In5NP2Sb2 (Cm) by GGA-PBEsol -> density of states within about 0.4 eV of the Fermi level 0.127 states/eV per atom
HfPt<sub>4</sub>In (P2<sub>1</sub>/m), neutral In on the Hf site, 24-atom cell, from the pure elements by HSE (remark: doubtful: it includes the strain energy of another functional's geometry) -> formation energy 2.67 eV
Cd<sub>2</sub>OS (P3m1), neutral vacant Cd site (next to 1 O), 36-atom cell, from the pure elements by AM05 -> formation energy 3.34 eV
CaScS<sub>2</sub> (R-3m), neutral N interstitial, 28-atom cell by AM05 -> density of states within about 0.4 eV of the Fermi level 0.340 states/eV per atom
MgNiO3 (R-3), (0001) surface, 18.0 Å film by rVV10 (remark: doubtful: the cell may not be fully relaxed) -> electron affinity 6.07 eV
NpOSe (P4/nmm) by HSE -> largest spin moment on one atom 3.098 μB
BaMnCO<sub>3</sub>F<sub>2</sub> (P6<sub>3</sub>/m), Cl-for-O substitution, 1 in 18 by r²SCAN -> calculated widest gap near the Fermi level 2.171 eV, calculated gap between filled and empty levels 2.171 eV
Ti<sub>6</sub>InBi (Amm2), neutral vacant Ti site (site 2 of 4), 32-atom cell by GGA-PBEsol -> density of states within about 0.4 eV of the Fermi level 1.296 states/eV per atom